Simulation summary

crystal & space group & system & theory & remark & result \\
\hline
MoWSe2S2 & P-6m2, No. 187 & Nb atom occupying a W lattice site (NbW) & DFT-HSE06 & - & trap level E_t − E_v (−1/0) 0.09 eV; trap depth E_c − E_t (−1/0) 1.17 eV \\
MgCaP2O7 & P-1, No. 2 & Cl atom occupying an O lattice site (ClO), Wyckoff position 2i (0.37, 0.1, 0.66) & r2SCAN with HSE06 band edges & - & trap level E_t − E_v (−1/+1) 4.49 eV; trap depth E_c − E_t (−1/+1) 2.72 eV \\
GaTeCl & Pnnm, No. 58 & Ga-on-Te antisite defect (GaTe) & r2SCAN+rVV10 with HSE06 band edges & further charges may be stable; From another starting structure this defect rearranged the whole cell, so a lower form exists, its energies are upper limits, and its levels may be wrong & trap level E_t − E_v (+2/+3) 0.55 eV; trap depth E_c − E_t (+2/+3) 2.48 eV; trap level E_t − E_v (+1/+2) 0.83 eV; trap depth E_c − E_t (+1/+2) 2.20 eV; trap level E_t − E_v (−1/+1) 1.18 eV; trap depth E_c − E_t (−1/+1) 1.85 eV \\
Ba4Zr3O10 & I4/mmm & interstitial O & DFT-HSE06 & - & trap level E_t − E_v (−2/0) 2.50 eV; trap depth E_c − E_t (−2/0) 2.18 eV \\